First-principles data

Formula; System; Functional; Remark; Core-level C 1s binding-energy shift relative to C bonded to 3 F and C in gaseous Hhfac, a mean over 2 such atoms [eV]; Initial-state part of the C 1s shift (relative to C bonded to 3 F and C in gaseous Hhfac, a mean over 2 such atoms) [eV]; Final-state (screening) part of the C 1s shift (relative to C bonded to 3 F and C in gaseous Hhfac, a mean over 2 such atoms) [eV]
α-cristobalite SiO2(101) with 4.9 single silanols per nm²; "C atom (in a molecule with no bond to the surface; bonded to 3 F and C; one of 2 alike) of intact adsorbed hexafluoroacetylacetone (enol), coverage 0.61 per nm²"; r2SCAN ΔSCF on r2SCAN+rVV10 geometries; not checked against measurements; -0.15; 0.47; -0.62